MACE-MPA-0 (machine-learned potential) run on V5Ge (space group Cmmm, orthorhombic) finished: K0 = 167 GPa
r2SCAN meta-GGA run on SrSn2Te3 (space group Pmc21) finished: calculated widest DOS gap near the Fermi level EF = 0.773 eV, calculated E_LUMO − E_HOMO = 0.773 eV
HSE06 hybrid DFT run on Zr2NbPt9 (space group P4/mmm), Cu substituting for Pt (site 2 of 4), 1 in 18 (remark: doubtful: the average over energy may be far from the value at the Fermi level itself, and can even change the other way) finished: DOS within ~0.4 eV of EF = 0.583 states/eV per atom
DFT (PBEsol) run on Pt6Ni2Al, (001)-oriented film, about 8 Å thick (on the ordered crystal's own axes) finished: magnetic moment = 0.00 μB/atom